Calculated properties

EuRb3Si2O7 in P6_3/mmc was studied in r2SCAN, where its field gradient Vzz (Si) equals 2.76 ×10²¹ V/m² and its field gradient's asymmetry (Si) equals 0.00. Within r2SCAN, Ir2NiW in Pmmm is found to have a field gradient Vzz (W) of 12.0 ×10²¹ V/m², a field gradient's asymmetry (W) of 0.89, a field gradient Vzz (Ni) of -3.34 ×10²¹ V/m², a field gradient's asymmetry (Ni) of 0.79, a quadrupole coupling size (Ni) of 13.1 MHz and a highest NQR line (Ni) of 7.20 MHz. Within r²SCAN+rVV10, BaRhBiSb in Cmcm is found to have a field gradient Vzz (Ba) of 3.12 ×10²¹ V/m², a field gradient's asymmetry (Ba) of 0.24, a quadrupole coupling size (Ba) of 17.8 MHz, a highest NQR line (Ba) of 8.98 MHz, a field gradient Vzz (Rh) of -2.38 ×10²¹ V/m² and a field gradient's asymmetry (Rh) of 0.69. Al3Ta5B in P6_3/mcm was studied in r2SCAN, where its field gradient Vzz (Al) equals -2.46 ×10²¹ V/m², its field gradient's asymmetry (Al) equals 0.66, its quadrupole coupling size (Al) equals 8.71 MHz, its highest NQR line (Al) equals 2.44 MHz, its field gradient Vzz (B) equals 0.56 ×10²¹ V/m² and its field gradient's asymmetry (B) equals 0.00. MoPaCeO6 in P-31c was studied in r²SCAN+U, where its field gradient Vzz (Mo) equals 0.95 ×10²¹ V/m², its field gradient's asymmetry (Mo) equals 0.00, its quadrupole coupling size (Mo) equals 0.507 MHz, its highest NQR line (Mo) equals 0.152 MHz, its field gradient Vzz (O) equals 3.39 ×10²¹ V/m² and its field gradient's asymmetry (O) equals 0.58. Within r²SCAN+rVV10, Rb2PuHfTe4 in P2/m is found to have a field gradient Vzz (Hf) of -6.56 ×10²¹ V/m², a field gradient's asymmetry (Hf) of 0.30, a quadrupole coupling size (Hf) of 535 MHz and a highest NQR line (Hf) of 114 MHz. Within r2SCAN, MgAg7F12 in R-3 is found to have a field gradient Vzz (Mg) of 0.10 ×10²¹ V/m², a field gradient's asymmetry (Mg) of 0.00, a quadrupole coupling size (Mg) of 0.478 MHz and a highest NQR line (Mg) of 0.143 MHz. Sn2Pd3As in Cmc2_1 was studied in r2SCAN, where its field gradient Vzz (Sn) equals -16.8 ×10²¹ V/m², its field gradient's asymmetry (Sn) equals 0.96, its field gradient Vzz (As) equals -7.60 ×10²¹ V/m², its field gradient's asymmetry (As) equals 0.31, its quadrupole coupling size (As) equals 57.2 MHz and its highest NQR line (As) equals 29.1 MHz.